DFT results

| Formula | Functional | Mo-O bond length within the adsorbate [Å] |
|---|---|---|
| molybdenum complex Mo(cyclo-CCHCHCHCHCH)(CO)₃ adsorbed on the (110) face of Mo | rev-vdW-DF2 | 2.04 |